Compound; Space group; Method; Refractive index at long wavelengths; Electronic permittivity; Refractive index at 589 nm; Birefringence at long wavelengths; Birefringence at 589 nm; Abbe number
Li2YCl5; Cmcm; r2SCAN+rVV10 shifted to the HSE06 gap; 1.69; 2.84; 1.71; 0.043; 0.046; 41